DFT results

- BaInTaO5, slab cut parallel to the (110) plane, slab thickness of about 11 Å, surface indexed in the ordered cell: HISS electron affinity 2.04 eV
- CaAl2Te4 (Cccm), Bi atom occupying a Te lattice site (BiTe) (site 2 of 2), 1 out of 16: HISS (remark: doubtful) calculated widest gap near the Fermi level 0.960 eV
- Co5Al6 (C2/m), Ga atom occupying an Al lattice site (GaAl) (12-fold site), 1 out of 18: rev-vdW-DF2 (remark: doubtful: it includes the strain energy of another functional's geometry) substitution energy 0.42 eV
- Co3Ni5 (Pmm2), neutral Co vacancy defect (VCo) (site 1 of 3), supercell size: 32 atoms: r²SCAN density of states within about 0.4 eV of the Fermi level 1.052 states/eV per atom, spin polarisation near the Fermi level -73.61 %, largest spin moment on one atom 2.043 μB